compound	case	functional	remark	activation barrier (from the adsorbed state) [eV]	transition-state energy (relative to the separated reactants) [eV]
low-cristobalite SiO$_{2}$(101) carrying 4.9 single (Q³) SiOH groups per 100 Å²	reaction O-Al(NMe2)2* + NH3 → O-Al(NH2)(NMe2)* + HNMe2 (co-reactant's ligand exchange; following O-H* + Al(NMe2)3 → O-Al(NMe2)2* + HNMe2; the grafted Al is bonded to one O and one OH of the surface), calculated in a cell of 1.63 square nanometers	r2SCAN+rVV10	this method missed its lab check on barriers; a higher saddle may lie on the way; the saddle covers only a later part of the step	0.02	-0.90